Computed values

| crystal | symmetry | method | atomic volume [Å³/atom] |
|---|---|---|---|
| Au2BaMgO8V2 | P-3 | SCAN+rVV10 | 13.5 |